## Pd₃Se₄ in P1̄, triclinic, Te atom occupying a Se lattice site (5-fold site), 1 in 20
HSE results
density of states within about 0.4 eV of the Fermi level: 0.369 states/eV per atom

## U4Pd3PtAu16 in P-43m
GGA-PBEsol results
formation energy: -0.08 eV/atom

## MgCu₂Se₂, film with its surfaces parallel to the (112̄0) planes, about 8 Å thick (on the ordered crystal's own axes), with S for the outermost Se
r²SCAN results
ionization energy: 5.00 eV

## FePd₂Cu in P4/mmm, tetragonal
SevenNet-0 (machine-learned potential) results
remark: doubtful: it relaxed to a cell whose proportions differ from the given one's by over 8%
formation energy: -0.09 eV/atom

## Li₄Cl₃Br in Pm3̄m, cubic
r2SCAN0 results
calculated widest gap near the Fermi level: 8.591 eV
calculated gap between filled and empty levels: 8.591 eV

## NbMo₄ (101) surface in I4/m, tetragonal, 8.6 Å film
r²SCAN results
surface energy: 3.23 J/m2

## Si in P21/m, P substituting for Si (site 6 of 9), 1 in 36
HSE results
calculated widest gap near the Fermi level: 0.954 eV
calculated gap between filled and empty levels: 0.000 eV
experimental value: undoped Si (diamond, Fd-3m): band gap = 1.11 eV (298 K)

## SrTiSb2 in R-3m, (11-20) surface, 8.2 Å film
r²SCAN results
ionization energy: 3.75 eV

## RbBrCl₂ in R3̄m, rhombohedral, I atom occupying a Br lattice site, 1 in 12
GGA-PBEsol results
substitution energy: -0.19 eV

## Fe₂Al (001) surface in I4₁/amd, tetragonal, 11.2 Å film
LDA results
work function: 4.42 eV

## LiTaCoAl in F4̄3m, cubic, neutral Ta-site vacancy, 32-atom cell
vdW-DF2 results
remark: doubtful
net spin moment of the cell: 0.966 μB
largest spin moment on one atom: 0.104 μB

## Sc₂Mo₂BC₂ in P1, triclinic
PET-OMAD-S (machine-learned potential) results
shear modulus (Hill average): 100.0 GPa
Young's modulus (Hill average): 245.3 GPa
highest zone-centre vibration of the computed cell: 670.4 cm⁻¹
energy of mixing from Sc2Mo2C3 and Sc2Mo2B3 in the C2/m structure: 17.64 meV/atom
Poisson's ratio (Hill average): 0.226
longitudinal speed of sound in a polycrystal: 7.000 km/s

## BaB₂VO₆ in R3̄, rhombohedral, Si atom occupying a B lattice site, 1 in 8
HSE results
remark: doubtful
calculated widest gap near the Fermi level: 1.512 eV

## Na2ThP2 in P-3m1, (11-20) surface, 10.9 Å film
r2SCAN+D4+SOC results
remark: doubtful: it includes the strain energy of another functional's geometry
surface energy: 0.98 J/m2

## Nb₃WMo₈ (001) surface in Immm, orthorhombic, 9.5 Å film
r2SCAN+SOC results
density of states within about 0.2 eV of the Fermi level: 0.783 states/eV per atom

## YAlO3 in Pnma, Cd substituting for Al, 1 in 8
GGA-PBEsol results
calculated widest gap near the Fermi level: 5.086 eV
calculated gap between filled and empty levels: 0.000 eV

## Mo₃ReS₄Se₄ in Imm2, orthorhombic, Sc atom occupying a Mo lattice site (next to 4 S and 2 Se), 1 in 6
r2SCAN+rVV10 results
substitution energy: -2.37 eV

## BaLaTi₂O₅ in P4/mmm, tetragonal, Hf atom occupying a Ba lattice site, 1 in 4
HSE results
substitution energy: 4.22 eV

## MgCd₂Te₃ in Cc, monoclinic, Pb atom occupying a Cd lattice site (site 2 of 2), 1 in 12
AM05 results
calculated widest gap near the Fermi level: 0.931 eV
calculated gap between filled and empty levels: 0.931 eV

## Ti2TaFe in P4/mmm
PET-OMat-S (machine-learned potential) results
remark: without LO-TO splitting
highest zone-center phonon frequency: 298 cm-1

## TaNb₂P₃ in Cm, monoclinic
r²SCAN results
lattice constant a: 34.53 Å
lattice constant b: 3.332 Å
lattice constant c: 3.332 Å

## SiO₂ in P6₃22, hexagonal, Br atom occupying an O lattice site (site 1 of 2), 1 in 24
HSE results
mean distance from the doped site to its 2 nearest neighbours: 2.438 Å
change in volume per atom: 2.111 %

## CrPd₄, film with its surfaces parallel to the (001) planes, about 8 Å thick
GGA-PBEsol results
remark: not the ground state
calculated band gap: 0.00 eV

## SrPdAg₄ in F4̄3m, cubic, Y atom occupying a Sr lattice site, 1 in 4
HSE results
remark: doubtful: the average over energy may be far from the value at the Fermi level itself, and can even change the other way
density of states within about 0.4 eV of the Fermi level: 0.274 states/eV per atom